SnFe4Mn2Si in No. 129, SL with (m, n) = (2, 2)
functional: r²SCAN
density of states within about 0.4 eV of the Fermi energy: 0.903 states/eV per atom
largest local magnetic moment (spin contribution): 2.852 Bohr magnetons

Sn2HgCdSe2 in No. 51, SL with (m, n) = (2, 2)
functional: HSE
remark: doubtful
density of states within about 0.4 eV of the Fermi energy: 0.145 states/eV per atom

Au2Ti in No. 191
functional: GGA-PBEsol
density of states within about 0.4 eV of the Fermi energy: 0.691 states/eV per atom

In2Ru4WTa in No. 166, SL with (m, n) = (1, 1)
functional: v2-sregTM
density of states within about 0.4 eV of the Fermi energy: 0.819 states/eV per atom